DFT results

According to HSE06 (relaxed in HSE06), nitrogen incorporated in place of oxygen in an amorphous Ga-Zn-O network (Ga-to-Zn ratio of 2 to 1) (at an O site originally bonded to Ga at 1.84 Å, Ga at 1.86 Å, Ga at 1.87 Å, Fermi level at the conduction band minimum, against ½N2 and ½O2) (remark: a learned potential made the glass; not checked against measurements, and a related check on crystals missed; one site in one model) has a formation energy (charge +1) of 6.13 eV, a formation energy (charge 0) of 4.61 eV and a formation energy (charge -1) of 2.90 eV.

According to r²SCAN, bcc W(110) under a thin melt-quenched TiN layer (layer of 44 atoms per nm², mean of 2 samples, 114 Å² surface cell) (remark: not checked against measurements; a learned potential made the layer; so thin a layer can crystallize, which makes the result depend on the cell) has a fraction of reflected electrons that keep their in-plane wavevector of 0.33 and a fraction of electrons reflected into another band of 0.38.

At the rev-vdW-DF2//r²SCAN+rVV10 level, the reaction Hf(hfac)* + F* + Hhfac(g) → Hf(hfac)2* + HF(g) at a top Hf atom (originally bonded to 6 F) on HfOF$_{2}$ (amorphous) (1.39 nm² cell) (remark: not checked against measurements; a state may be metastable; crowded by its periodic images; one site of one small amorphous model) shows a reaction energy of the ligand's uptake of -0.12 eV.

At the r²SCAN with half a core hole level, an O atom (of a hydroxyl; neighbours Ga at 1.92 Å (which has 4 O), Ga at 1.99 Å (5 O); H at 0.981 Å; 0.98 Å from the defect) at interstitial H (charge +1; as a hydroxyl; nearest metals Ga at 2.4 Å, Ga at 2.4 Å, Ga at 2.7 Å, Ga at 2.8 Å and Ga at 3.2 Å) in amorphous phase of In-Ga-Zn-O with 1:2:1 cation stoichiometry (1 eV broadening, energy scale calibrated to ZnO's measured peak) (remark: such values missed their lab check; a learned potential made the glass; includes a lasting rearrangement of the glass) shows an onset of the O K-edge absorption (where the cross-section reaches 0.25 Mb) of 534.32 eV, a centroid of the O K-edge absorption (over 528 to 548 eV) of 540.58 eV, a peak energy of the O K-edge absorption (1st of 2 peaks) of 537.3 eV and a peak energy of the O K-edge absorption (2nd of 2 peaks) of 540.0 eV.